GeV5C5Sn [Pmm2, No. 25]
functional: DFT-PBEsol
formation energy: 0.4 eV/atom

V6Ti2SiGe3 [C2, No. 5]
functional: MACE-MPA-0 (machine-learned potential)
formation energy: -0.3 eV/atom